Relaxed structures from a DFT study of the gas-phase protolysis Ru(CH2CHCH2)2(cod) + HCOOH → Ru(CH2CHCH2)(HCOO)(cod) + CH3CHCH2; cod: 1,5-cyclooctadiene

They can include metastable forms and fragments. Learned potentials proposed many of the starting structures.

A free molecule (12 C, 18 H, 2 O and 1 Ru atoms, singlet), relaxed in ωB97X-D3(BJ):
33
pbc="F F F"
Ru 0.366 0.623 -0.401
C 0.513 -0.064 -2.409
H 0.081 0.77 -2.975
H 0.177 -1.055 -2.727
C 1.853 0.057 -1.923
H 2.428 -0.852 -1.724
C 2.302 1.253 -1.371
H 1.982 2.215 -1.777
H 3.229 1.252 -0.791
C 0.66 -1.452 0.176
H 1.468 -1.895 -0.409
C 1.058 -0.577 1.201
H 2.134 -0.404 1.325
C 0.22 -0.26 2.426
H 0.615 0.667 2.866
H 0.352 -1.053 3.185
C -1.271 -0.059 2.094
H -1.825 -1.007 2.16
H -1.719 0.601 2.852
C -1.467 0.573 0.723
H -1.813 1.61 0.74
C -1.673 -0.113 -0.483
H -2.174 0.444 -1.283
C -1.749 -1.621 -0.592
H -1.69 -1.897 -1.656
H -2.735 -1.975 -0.238
C -0.611 -2.298 0.181
H -0.385 -3.275 -0.272
H -0.91 -2.516 1.216
O -0.266 2.579 -1.093
C 0.143 3.113 -0.022
H 0.043 4.208 0.119
O 0.664 2.408 0.882
